First-principles data

crystal	space group	case	theory	remark	result
PtCoAl	P3m1, trigonal	-	DFT (PBE)	-	ħω_p,c 3.204 eV; direction-averaged resistivity scaling figure of merit (ρ$_{0λ}$) 9.616 10⁻¹⁶ Ω m²; in-plane ρλ product 7.479 10⁻¹⁶ Ω m²
InCo$_{2}$Sb	P$\bar{6}$m2, hexagonal	-	DFT (PBE)	-	ħω_p,c 3.894 eV; direction-averaged resistivity scaling figure of merit (ρ$_{0λ}$) 9.744 10⁻¹⁶ Ω m²; in-plane ρλ product 8.451 10⁻¹⁶ Ω m²; product of resistivity and electron mean free path along the c direction 14.04 10⁻¹⁶ Ω m²
PtNi	P$\bar{6}$m2, hexagonal	-	DFT (PBEsol)	-	ħω_p,c 4.987 eV; direction-averaged resistivity scaling figure of merit (ρ$_{0λ}$) 5.689 10⁻¹⁶ Ω m²; in-plane ρλ product 5.423 10⁻¹⁶ Ω m²; product of resistivity and electron mean free path along the c direction 6.310 10⁻¹⁶ Ω m²
CoCu$_{2}$Al	R$\bar{3}$m, rhombohedral	-	DFT (PBEsol)	-	ħω_p,c 5.478 eV; direction-averaged resistivity scaling figure of merit (ρ$_{0λ}$) 8.964 10⁻¹⁶ Ω m²; in-plane ρλ product 7.883 10⁻¹⁶ Ω m²; product of resistivity and electron mean free path along the c direction 12.35 10⁻¹⁶ Ω m²
FeCo$_{2}$Ni	P3m1, trigonal	on the lattice of IrCo2Ni	DFT (PBE)	-	ħω_p,c 5.061 eV; direction-averaged resistivity scaling figure of merit (ρ$_{0λ}$) 8.193 10⁻¹⁶ Ω m²; in-plane ρλ product 7.208 10⁻¹⁶ Ω m²; product of resistivity and electron mean free path along the c direction 11.27 10⁻¹⁶ Ω m²
CuTaCo$_{2}$	P4/mmm, tetragonal	on the lattice of TiTaCo2	DFT (PBE)	doubtful	ħω_p,c 4.957 eV
HfTiNbN$_{3}$	I4mm, tetragonal	-	DFT (PBE)	doubtful	ħω_p,c 2.120 eV; product of resistivity and electron mean free path along the c direction 57.49 10⁻¹⁶ Ω m²
Ru2CoCuAl2	P4/mmm	on the lattice of Ru2IrCuAl2	DFT (PBE)	doubtful	ħω_p,c 2.988 eV
Hf$_{2}$Ni	I4/mcm, tetragonal	-	DFT (PBEsol)	doubtful	ħω_p,c 2.375 eV
PtCoNi2	R3m	on the lattice of PtPdNi2	DFT (PBE)	-	ħω_p,c 4.806 eV; direction-averaged resistivity scaling figure of merit (ρ$_{0λ}$) 6.359 10⁻¹⁶ Ω m²; in-plane ρλ product 5.401 10⁻¹⁶ Ω m²; product of resistivity and electron mean free path along the c direction 9.855 10⁻¹⁶ Ω m²
Ru$_{2}$PtNi	P3m1, trigonal	-	DFT (PBE)	doubtful	ħω_p,c 5.375 eV
MnFe2Pd	P-6m2	on the lattice of MnFe2Co	DFT (PBE)	-	ħω_p,c 3.876 eV; direction-averaged resistivity scaling figure of merit (ρ$_{0λ}$) 5.732 10⁻¹⁶ Ω m²; in-plane ρλ product 4.765 10⁻¹⁶ Ω m²; product of resistivity and electron mean free path along the c direction 9.645 10⁻¹⁶ Ω m²
FeS (iron monosulfide)	P4/nmm, tetragonal	-	DFT (PBE)	not the ground state	ħω_p,c 1.121 eV; direction-averaged resistivity scaling figure of merit (ρ$_{0λ}$) 10.13 10⁻¹⁶ Ω m²; in-plane ρλ product 6.947 10⁻¹⁶ Ω m²; product of resistivity and electron mean free path along the c direction 122.0 10⁻¹⁶ Ω m²
CoAgAl	P3m1	on the lattice of CoCuAl	DFT (PBE)	-	ħω_p,c 5.390 eV; direction-averaged resistivity scaling figure of merit (ρ$_{0λ}$) 8.997 10⁻¹⁶ Ω m²; in-plane ρλ product 8.521 10⁻¹⁶ Ω m²; product of resistivity and electron mean free path along the c direction 10.13 10⁻¹⁶ Ω m²
MnFe$_{2}$Co	P$\bar{6}$m2, hexagonal	-	DFT (PBE)	doubtful	ħω_p,c 5.170 eV; direction-averaged resistivity scaling figure of merit (ρ$_{0λ}$) 5.591 10⁻¹⁶ Ω m²; in-plane ρλ product 5.430 10⁻¹⁶ Ω m²; product of resistivity and electron mean free path along the c direction 5.944 10⁻¹⁶ Ω m²